HgCd3Sn4Se8 [R3m] | LDA | direction-averaged hole mass mh (harmonic mean): 0.546 m₀